Computed values

- aminated monoclinic HfO2(001) with 3.8 nm⁻² of bridging NH2 and 3.8 nm⁻² of bridging OH, etch step *Hf + *OH + HF(g) → *Hf-F + H2O(g) (HF turning OH into H2O), 1.06 nm² cell: r²SCAN+rVV10 (remark: not checked against measurements; a higher saddle may lie on the way; other bonds change too; the path doesn't form the gaseous product; the surface is metastable, as it has a lower form) overall activation barrier including product desorption (maximum energy increase from any state to a subsequent one) 0.44 eV
- α-quartz SiO2(0001) bearing 9.7 nm⁻² geminal silanols, OH-to-F exchanged at 9.7 nm⁻², one impact of a neutral 50 eV Ar atom, incident along the normal, on a line that passes 1.19 Å from F 1.3 Å above the top and 1.39 Å from Si at the top, slab at 0 K, depths below the host's highest atom, negative above it: r²SCAN molecular dynamics (remark: one trajectory, not a mean) E_kin of the projectile at 0.8 fs 50.01 eV, E_kin of the projectile at 5 fs 49.88 eV, E_kin of the projectile at 9.2 fs 48.74 eV, E_kin of the projectile at 13.5 fs 43.26 eV, E_kin of the projectile at 18.2 fs 36.25 eV, E_kin of the projectile at 23.2 fs 34.76 eV